First-principles data

* RbPbBi (space group P6<sub>3</sub>mc): r2SCAN+D3(BJ) formation energy -0.4 eV per atom
* Co2AgCu2In (space group P-6m2): r2SCAN formation energy 0.3 eV per atom
* Mg<sub>2</sub>Ge<sub>5</sub>ZnO<sub>8</sub> (space group P4mm): LDA (remark: doubtful: it includes the strain energy of another functional's geometry) formation energy -1.7 eV per atom
* Cd2SiGeP3As (space group P1): PET-MAD-S 1.6+D3(BJ) (machine-learned potential) formation energy -0.2 eV per atom
* NbMo2Se2Te4 (space group P3m1): LDA formation energy -0.5 eV per atom
* CaMg<sub>5</sub>As<sub>4</sub> (space group P-3m1): BLYP formation energy -0.9 eV per atom
* HfRuGe (space group Pnma): PBEsol formation energy -0.7 eV per atom
* Ni<sub>3</sub>Co<sub>4</sub>Al (space group P4/mmm): MS0 formation energy -0.3 eV per atom
* TaNbWMo (space group P4<sub>2</sub>22): LDA (remark: doubtful: it includes the strain energy of another functional's geometry) formation energy -0.1 eV per atom
* C8H6Br2N2 (space group Pca21): LDA (remark: doubtful: it includes the strain energy of another functional's geometry) formation energy -0.1 eV per atom
* Sc<sub>6</sub>TeO<sub>4</sub> (space group C2/m): r2SCAN+rVV10 formation energy -2.4 eV per atom
* Ti<sub>3</sub>Nb<sub>3</sub>Pt<sub>2</sub> (space group R32): revTPSS formation energy -0.6 eV per atom
* ordered Hf<sub>0.5</sub>Zr<sub>0.5</sub>Fe<sub>2</sub> (space group P-3m1): optB88-vdW (remark: doubtful: it includes the strain energy of another functional's geometry) formation energy -0.3 eV per atom
* Ti<sub>2</sub>Fe<sub>2</sub>RhCuAl<sub>2</sub> (space group P-4m2): PBEsol formation energy -0.6 eV per atom
* Sn<sub>2</sub>ZrS<sub>4</sub>Se<sub>2</sub> (space group C2/m): r2SCAN+D3(BJ) formation energy -0.9 eV per atom
* SrAg3 (space group R-3m): PET-OMat-S (machine-learned potential) formation energy -0.2 eV per atom
* Ag<sub>2</sub>HgSiSTe<sub>3</sub> (space group Cm): LDA (remark: doubtful: it includes the strain energy of another functional's geometry) formation energy -0.1 eV per atom
* HfMn<sub>2</sub>P<sub>2</sub> (space group I4/mmm): r2SCAN formation energy -0.7 eV per atom
* CrTa<sub>4</sub>ZrB<sub>6</sub> (space group P2/m): r2SCAN formation energy -0.5 eV per atom
* In<sub>3</sub>AlGa<sub>2</sub>N<sub>3</sub>Sb<sub>3</sub> (space group P31m): PBEsol formation energy 0.1 eV per atom
* La<sub>4</sub>Al<sub>2</sub>O (space group I4/mmm): MACE-MPA-0 (machine-learned potential) formation energy -1.0 eV per atom
* LaAgInGa<sub>2</sub> (space group Imm2): PBEsol formation energy -0.5 eV per atom
* Pt3Co3Al2 (space group Pmmm): r2SCAN formation energy -0.5 eV per atom
* In<sub>6</sub>N<sub>3</sub>PAs<sub>2</sub> (space group P3m1), P3m1 atomic arrangement with 8% mixed pairs: PET-MAD-S 1.6 (machine-learned potential) formation energy 0.0 eV per atom
* FrAuCu<sub>2</sub>S<sub>2</sub> (space group C2/m): PBEsol formation energy -0.5 eV per atom
* YCuS<sub>2</sub> (space group C2/m): PET-OMAD-S (machine-learned potential) formation energy -1.5 eV per atom
* Tl<sub>3</sub>TeO<sub>3</sub>F<sub>3</sub> (space group R3): PBEsol formation energy -1.4 eV per atom
* TiSn3SSe7 (space group P3m1): LDA formation energy -0.5 eV per atom
* c-BN: PET-MAD-S 1.6 (machine-learned potential) formation energy -1.4 eV per atom [measured: formation enthalpy = -266.8 kJ/mol (cubic (c-BN), 298 K, fluorine combustion calorimetry)]
* LiMgSeH (space group R-3m): r2SCAN formation energy -0.9 eV per atom
* BiSbTe<sub>3</sub> (space group C2/m): SCAN (remark: doubtful: it includes the strain energy of another functional's geometry) formation energy -0.1 eV per atom
* C<sub>4</sub>H<sub>4</sub>I<sub>2</sub>CdN<sub>2</sub> (space group C2/c): r2SCAN+D3(BJ) formation energy -0.2 eV per atom